formula  space group  case  method  result  measured
Li3Ni3In2  I-42d  -  r²SCAN  atomic volume 13.9 Å3/atom  -
stibivanite-2M (VSb₂O₅)  -  -  r2SCAN+U  enthalpy of formation -1.84 eV/atom  -
LiGeTaO5  C2/c  -  PBE  magnetization M 0.00 μ_B/atom  -
ScZrB₄  P6/mmm, no. 191  -  r²SCAN  magnetization M 0.00 μ_B/atom  -
Ti₂Te₂S  P-3m1, no. 164  -  rev-vdW-DF2  enthalpy of formation -1.05 eV/atom  -
Cs₂Na₄Te₃  I4/mmm, no. 139  -  r²SCAN  atomic volume 37.8 Å3/atom  -
W2NCl8  P-1  -  r2SCAN+U+rVV10  enthalpy of formation -0.88 eV/atom  -
RbFe(CO₃)₂  R-3m, no. 166  -  HSE06  computed band gap 2.92 eV  -
KAgCO3  Ibca  -  r2SCANh  computed band gap 3.55 eV  -
Hg2GeF6  P-1  -  r2SCAN+rVV10  atomic volume 15.1 Å3/atom  -
LuRu₂Si₂  I4/mmm, no. 139  -  r²SCAN  enthalpy of formation -0.93 eV/atom  -
Mn3CrO8  P-3m1  -  r2SCAN+rVV10  magnetization M 0.08 μ_B/atom  -
Li₄Si₃O₈  I-4, no. 82  -  r²SCAN  magnetization M 0.00 μ_B/atom  -
YMnGa  P-62m  transition: Néel  PBE force theorem  Curie-Weiss temperature ΘCW from force-theorem exchange parameters -495 K  -
Rb₃Mg₂Cl₂F₉  I4/mmm, no. 139  -  r2SCAN+rVV10  bulk modulus B 43 GPa  -
stannite Cu₂CdSnTe₄  -  -  r2SCAN+rVV10  bulk modulus B 52 GPa  -
Cd₂SiTe₄  P-42m, no. 111  -  HSEsol  magnetization M 0.00 μ_B/atom  -
Ca₂Rh₅B₄  Fmmm, no. 69  -  PBE  volumetric mass density 6.96 g/cm³; E_compound − E_competing phases 3 meV atom⁻¹; E_coh per atom 5.84 eV/atom; DOS(EF) 0.40 per eV per atom  -
CsV₂F₆  Imma, no. 74  -  PBE+U  magnetization M 0.56 μ_B/atom  -
Ti₃Cu₂Si₃  Cmcm, no. 63  -  PBE  volumetric mass density 5.18 g/cm³; E_compound − E_competing phases 40 meV atom⁻¹; E_coh per atom 5.14 eV/atom; DOS(EF) 0.58 per eV per atom  -
RhAuSn₂  P-3m1, no. 164  -  r²SCAN  atomic volume 20.6 Å3/atom  -
CoBe₄Al  F-43m, no. 216  -  r²SCAN  enthalpy of formation -0.33 eV/atom  -
Bi₂TeSe₂  P3m1, no. 156  -  r2SCAN with spin-orbit coupling  fraction of the CBM spin texture along a single axis (r2SCAN) 50 %; valley splitting at the valence band maximum (r2SCAN) 0.000 meV  -
YF₃  Cmcm, no. 63  -  r²SCAN  enthalpy of formation -4.46 eV/atom  YF3 (Pnma): formation enthalpy = -1770.8 kJ/mol